[DFT (PBEsol)] GaAlAs2 in R3m: unit-cell parameter a = 4.012 Å, lattice parameter c = 39.27 Å, ρ = 4.487 g/cm^3, avg. NN distance rNN = 2.454 Å, shortest Al–neighbor distance in the first coordination shell = 2.455 Å, distance from aluminum to the furthest atom in its first coordination sphere = 2.463 Å
[DFT (PBE)] Cu3InO7Sr2 in Pmmm, uniaxial strain ε = -1% along [001]: unit-cell parameter a = 3.674 Å, lattice parameter b = 3.895 Å, lattice parameter c = 11.43 Å, ρ = 6.016 g/cm^3, avg. NN distance rNN = 2.053 Å, shortest In–neighbor distance in the first coordination shell = 2.326 Å